compound; symmetry; system; functional; remark; result
α-trisilicon tetranitride; -; +0.8% uniaxial strain along [11-20]; GGA-PBE; doubtful; harmonic average of the effective mass of holes over crystal directions 1.411 m0
RbNbO3; Amm2; on the lattice of KNbO3; GW (G₀W₀@PBE); -; calculated E_g 3.1 eV
ordered Sc0.8Al0.2N; Immm; +2.4% biaxial strain in the (010) plane; HSE06; -; calculated lowest direct band-gap energy E_dir 1.756 eV
SnCdSe2; -; 2D slab; HSE06@PBE; -; calculated E_g 2.1 eV